| Crystal | System | Method | Remark | Result |
|---|---|---|---|---|
| Ta2O5 (amorphous) | reaction Ta-O + HCl → Ta-Cl + H-O of one molecule with one Ta-O bond, breaking one 1.89 Å bond, chosen for its low saddle-point energy, between an attacked Ta with 5 O ligands and a leaving O linking 2 Ta at an angle of 160° | r2SCAN+rVV10 | a learned potential made the glass; the attacked bond doesn't fully break | zero-point contribution to the energy of reaction (referenced to the isolated molecule and pristine glass) 0.17 eV |
| (10-10) surface of ruthenium carrying 1.1 F per nm² on the terrace | etch step *RuO3 + *F → RuO3F(g) (the Ru is an adatom, and takes F from the terrace), A = 0.92 nm² per surface cell | r2SCAN+rVV10 | its electronic state is in doubt; r2SCAN+rVV10's magnetism here may be an artefact; the initial surface has a lower form; the open-shell product is less sure | ΔE_ZPE for the reaction to the separated products 0.01 eV |
| β-Si3N4(0001) with 6.0 NH2 and 6.0 NH per nm² | etch step (*N)2(*NH)Si(CH3) + HCl(g) → (*N)2(*NH)SiCl + CH4(g) (HCl replacing CH3), 1.50 nm² cell | r2SCAN+rVV10 | - | ZPE correction to the reaction energy (separated reactants → separated products) 0.07 eV |
| clean GaAs(001)-c(4×4)β surface | reaction GeH4(g) → GeH3* + H* (dissociative adsorption) at the two atoms of one dimer (bare As and bare As), at the center dimer of a dimer block, 1.28 nm² supercell | r2SCAN+rVV10 | other bonds change too | difference in zero-point energy between the product and the separated reactants (product minus reactants) 0.02 eV |